DFT results

Within HSE06, Si on Hf's site near the interface of monoclinic HfO2(001) on amorphous SiO2 (3.9 Å into monoclinic HfO2 from interface 1, site bonded to 7 O) (remark: one site in one model; this method missed its lab check) is found to have a transition level above valence band of monoclinic HfO2 (0/-2) of 4.92 eV, a transition level below conduction band of monoclinic HfO2 (0/-2) of 0.76 eV, a transition level above valence band of amorphous SiO2 (0/-2) of 5.48 eV and a transition level below conduction band of amorphous SiO2 (0/-2) of 1.99 eV.